Computed values

Compound	Case	Method	Remark	Infrared intensity I⊥ (per cell, field perpendicular to the surface plane) [km/mol]
α-cristobalite SiO2(101) surface with 4.9 single silanol groups per nm²	band of the bend of CH bonded to two C and Hf (the 6th highest in wavenumber of 6 such; 3 modes per cell) at the reacting site before the step O-Hf(C5H5)(NMe2)(OH)* + H2O → O-Hf(C5H5)(OH)2* + HNMe2 (earlier: HfCp(NMe2)3 binds at O-H and loses NMe2 as HNMe2, then H2O replaces the grafted group's NMe2 with OH, releasing HNMe2), 1.6 nm² cell	r2SCAN+rVV10	not checked against measurements	18